formula  symmetry  theory  remark  enthalpy of mixing ΔH_mix from the P-3m1 end members FrRbAg₂Te₂ and FrRbCu₂Te₂ [meV per atom]
Fr₂Rb₂Cu₃AgTe₄  Cm, #8  SCAN+rVV10  doubtful: it includes the strain energy of another functional's geometry  9.243